First-principles data

FeRh5Ga4 (P4/mmm) / r2SCAN meta-GGA / mean Bader charge on iron atoms: 0.71 e / mean Bader charge on rhodium atoms: -0.67 e / mean Bader charge on gallium atoms: 0.66 e